Calculated properties

When a nanosheet of HfSTe (bilayer, parallel stacking, Te over Hf) is calculated with PBE+D3(BJ), the lattice constant a is 3.751 angstrom, the nearest-neighbor distance averaged over all atoms is 2.653 angstrom, the distance between the outermost atomic planes is 9.602 angstrom and the interlayer separation d (center to center) is 6.372 angstrom.